Crystal  Symmetry  Method  Result
monoclinic Y₂CuGa  P2₁/m, no. 11  r²SCAN  resistivity times mean free path along worst axis 43.1 ×10⁻¹⁶ Ω m²; spin polarisation of current 11 %
orthorhombic Ta₂NbC₃  Immm, no. 71  r²SCAN  resistivity times mean free path along worst axis 9.31 ×10⁻¹⁶ Ω m²
triclinic MgIn₃Bi  P1̄, no. 2  r2SCAN+rVV10  resistivity times mean free path along worst axis 21.1 ×10⁻¹⁶ Ω m²
tetragonal Y₃Rh₂Cu  P4/mmm, no. 123  r²SCAN  resistivity times mean free path along worst axis 15.3 ×10⁻¹⁶ Ω m²
orthorhombic Ba₂RhIrSn₄  Amm2, no. 38  r²SCAN  resistivity times mean free path along worst axis 32.6 ×10⁻¹⁶ Ω m²
trigonal Nb₃GaCN  P3̄m1, no. 164  r²SCAN  resistivity times mean free path along worst axis 51.2 ×10⁻¹⁶ Ω m²
tetragonal TiV₃  P4/nmm, no. 129  r²SCAN  resistivity times mean free path along worst axis 32.7 ×10⁻¹⁶ Ω m²
tetragonal Sr₂RhPd₃Sn₄  P4̄m2, no. 115  r²SCAN  resistivity times mean free path along worst axis 38.0 ×10⁻¹⁶ Ω m²
Hf2Ni2Ga  Cmmm  r²SCAN  resistivity times mean free path along worst axis 19.6 ×10⁻¹⁶ Ω m²
rhombohedral Pt₃B₂  R3̄c, no. 167  r²SCAN  resistivity times mean free path along worst axis 20.8 ×10⁻¹⁶ Ω m²
tetragonal ScMgGe₂  P4/mmm, no. 123  r²SCAN  resistivity times mean free path along worst axis 12.8 ×10⁻¹⁶ Ω m²
CoRhPd  Cmcm  r²SCAN  resistivity times mean free path along worst axis 15.3 ×10⁻¹⁶ Ω m²; spin polarisation of current 31 %
NbPdS2  P63/mmc  r²SCAN  resistivity times mean free path along worst axis 37.7 ×10⁻¹⁶ Ω m²
monoclinic In₂Ga₃Bi  C2/m, no. 12  r²SCAN  resistivity times mean free path along worst axis 32.1 ×10⁻¹⁶ Ω m²
Y2Pt2Ag  P4/mbm  r²SCAN  resistivity times mean free path along worst axis 19.8 ×10⁻¹⁶ Ω m²
orthorhombic Ta₃Mo₁₃  Amm2, no. 38  r²SCAN  resistivity times mean free path along worst axis 8.98 ×10⁻¹⁶ Ω m²